First-principles data

Q: What does DFT (PBE) give for cubic perovskite VSrO₃ (antiferromagnetic order between adjacent (110) planes) (remark: doubtful)?
A: The largest atomic spin magnetic moment is 0.056 Bohr magnetons and the energy difference E − EFM (reference initialized as FM) is -6.88 meV per V atom.

Task: estimate the DFT-LDA result for an atomically thin sheet of titanium diselenide (remark: doubtful).
Answer: density of states within about 0.2 eV of the Fermi energy 0.262 states/eV per atom

Q: What does DFT (PBEsol) give for monoclinic Ga₃Sc₂YN₆ [C2]?
A: The mh* (harmonic average over directions) is 0.424 m₀.

Task: estimate the r²SCAN+D3(BJ)-ATM result for monoclinic GaInLi₂O₄ [C2/m].
Answer: V/N 9.8 Å^3/atom